formula; system; functional; remark; ⁷¹Ga quadrupolar coupling constant C_Q [MHz]; quadrupolar asymmetry
amorphous InGaZnO4; "Ga atom (neighbours O at 1.92, 1.95, 1.98, 2.00 and 2.03 Å; H at 1.83 Å; nearest metal Zn at 2.85 Å; 1.83 Å from the defect) at interstitial H (charge -1; as H on metal; nearest metals Ga at 1.8 Å, In at 1.9 Å, Ga at 2.7 Å, Zn at 3.0 Å and In at 3.1 Å)"; HSE06 on r²SCAN geometries; "such values missed their lab check; a learned potential made the glass; usually not the lowest form at this charge"; 10.6; 0.40